First-principles data

When the (100) facet of Ca<sub>2</sub>Hf<sub>3</sub>O<sub>8</sub> in C2/m, No. 12 (outermost layer Ca, subsurface 4 O, from the bulk band edges) is calculated with HSE06 hybrid DFT, the CBM depth below vacuum is -0.63 eV.